At the DFT-r2SCAN level, the (2 1 0) surface plane of antiperovskite CuNi3N shows a surface formation energy of 2.03 J m⁻².

At the DFT-r2SCAN level, the (0001) surface plane of Sn7Mg2Te10 (R-3m) shows a surface formation energy of 0.09 J m⁻².

At the r²SCAN+rVV10 level, the (2 3 2) surface plane of Pb5NaCs6Br18 (P-1) shows a surface formation energy of 0.24 J m⁻².

At the DFT-r2SCAN level, the (1 0 2) surface plane of SO3 (P212121) shows a surface formation energy of 0.03 J m⁻².